Computed values

formula	symmetry	method	result
cobalt pentlandite (Co9S8)	-	DFT (r2SCAN)	minimal coincident interface area (MCIA) with Ni(001) at 2% tolerance 48 Å²
brownmillerite Sr2Co2O5	Ima2	DFT (r2SCAN)	minimal coincident interface area (MCIA) with Ni(001) at 2% tolerance 121 Å²; misfit strain for the best simple lattice match to Ni(001) 9.1 %